We ran r²SCAN+D3(BJ)-ATM on the scandium copper phosphide Sc6CuP2 [P-62m, hexagonal] and found that its formation energy is -0.85 eV per atom.
We ran r2SCAN on the barium calcium selenide Ba3CaSe4 [Pm-3m, cubic] and found that its formation energy is -2.30 eV per atom.
When In3Ga4P4As3 [R3m, rhombohedral] is calculated with r2SCAN, the formation energy is -0.39 eV per atom.
When SrCaBi3 intermetallic [C2/c, monoclinic] is calculated with r2SCAN, the formation energy is -0.77 eV per atom.
We ran TM on La5Ga intermetallic [Cmmm, orthorhombic] (remark: doubtful: it includes the strain energy of another functional's geometry) and found that its formation energy is -0.14 eV per atom.
We ran vdW-DF2 on ZrPtZn intermetallic [Cmcm, orthorhombic] and found that its formation energy is -0.86 eV per atom.
We ran PET-OMat-S (machine-learned potential) on TaNb5 intermetallic [Cmmm, orthorhombic] and found that its formation energy is 0.00 eV per atom.
We ran MS2 on MgZn2CdTeSSe2 [Pm, monoclinic] (remark: doubtful: it includes the strain energy of another functional's geometry) and found that its formation energy is -0.73 eV per atom.
When Y2PdAg [P4/mmm] is calculated with LDA, the formation energy is -0.61 eV per atom.
When Ti3NbCN3 [P4/mmm, tetragonal] is calculated with HSE06, the formation energy is -1.49 eV per atom.
We ran PBEsol on Cd2OTe [Pnma, orthorhombic] and found that its formation energy is -0.59 eV per atom.
When the scandium potassium fluoride ScKF4 [P4/mmm, tetragonal] is calculated with WC, the formation energy is -3.51 eV per atom.